First-principles data

PBEsol on HSE06 geometries run on 3C-SiC, iron at the silicon position, 3C polytype, charge +2, spin 1, about Td symmetry, nucleus: Si with 4 C at 1.88 to 1.89 Å, 5.34 Å from the atom with the most spin, mean of 12 alike (remark: may be spin-contaminated; the isotropic part lacks core polarization) finished: Si-29 contact hyperfine constant = -0.30 MHz, silicon-29 dipolar hyperfine coupling constant (A∥ − A_iso)/2 = -0.10 MHz
PBEsol on HSE06 geometries run on diamond cubic Si (space group Fd-3m), Au on Si's site next to Te on Si's site, charge 0, spin 1/2, about Cs symmetry, nucleus: Si with 3 Si at 2.32 Å and 1 Au at 2.35 Å, 2.35 Å from the atom with the most spin (remark: rough, as it's sensitive to the k-mesh; the isotropic part lacks core polarization) finished: Si-29 contact hyperfine constant = 10.6 MHz, silicon-29 dipolar hyperfine coupling constant (A∥ − A_iso)/2 = 0.07 MHz
PBEsol on HSE06 geometries run on alpha-quartz SiO2 (space group P3221), Sn on Si's site next to interstitial Cu, charge 0, spin 1/2, about C1 symmetry, nucleus: Si with 4 O at 1.59 to 1.62 Å, 3.21 Å from the atom with the most spin (remark: this charge is never the stable one; the isotropic part lacks core polarization) finished: Si-29 contact hyperfine constant = -5.84 MHz, silicon-29 dipolar hyperfine coupling constant (A∥ − A_iso)/2 = -1.27 MHz
r²SCAN on HSE06 geometries run on β-Si3N4, mercury at the silicon position, charge +1, spin 3/2, about C1 symmetry, nucleus: Si with 4 N at 1.71 to 1.74 Å, 1.74 Å from the atom with the most spin, the lower in isotropic coupling's size of 2 such (remark: the ground state is unsure; the isotropic part lacks core polarization) finished: Si-29 contact hyperfine constant = 9.69 MHz, silicon-29 dipolar hyperfine coupling constant (A∥ − A_iso)/2 = -0.12 MHz